low-density amorphous InGaZnO₄ (4.75 g/cm³), Ga atom (bonded to 4 O at 1.81 to 1.89 Å) (the highest in coupling of 4 such), melt-quench model no. 8, without defects / r²SCAN (remark: such values missed their lab check; a learned potential made the glass) / ⁷¹Ga quadrupolar coupling constant C_Q 20.0 MHz / electric-field-gradient (EFG) asymmetry η 0.78